{"formula": "CdHg2Zn2Se5", "sg": "R3m", "xc": "PET-OMat-S (machine-learned potential)", "elastic stiffness constant C44 [GPa]": 16.36, "Poisson's ratio (Hill)": 0.330, "polycrystalline longitudinal sound velocity [km/s]": 3.358, "speed of sound (shear waves, polycrystal) [km/s]": 1.693, "Θ_D (elastic) [K]": 186.8}
{"formula": "MnAgF6", "sg": "R-3", "xc": "SevenNet-l3i5 (machine-learned potential)", "elastic stiffness constant C44 [GPa]": 12.52, "Poisson's ratio (Hill)": 0.286, "polycrystalline longitudinal sound velocity [km/s]": 3.040, "speed of sound (shear waves, polycrystal) [km/s]": 1.664, "Θ_D (elastic) [K]": 228.3}
{"formula": "Bi₂CF₂", "sg": "P-3m1, #164", "case": "lattice fixed to that of Y₂CF₂", "xc": "SevenNet-0 (machine-learned potential)", "elastic stiffness constant C44 [GPa]": 52.46, "Poisson's ratio (Hill)": 0.394, "polycrystalline longitudinal sound velocity [km/s]": 4.057, "speed of sound (shear waves, polycrystal) [km/s]": 1.699, "Θ_D (elastic) [K]": 231.4}
{"formula": "BaPtPb3", "sg": "I4mm", "xc": "PET-OMat-S (machine-learned potential)", "elastic stiffness constant C44 [GPa]": 12.64, "Poisson's ratio (Hill)": 0.369, "polycrystalline longitudinal sound velocity [km/s]": 2.583, "speed of sound (shear waves, polycrystal) [km/s]": 1.177, "Θ_D (elastic) [K]": 125.8}